First-principles data

Calculations on Hf$_{2}$NiPdSn$_{2}$ (Pm) with r²SCAN yield a b-axis hole mass m$_{h}$,b of 0.57 m₀, a hole eff. mass (3° from a) of 0.81 m₀ and a hole effective mass at 3° from the normal to the ab plane of 3.2 m₀.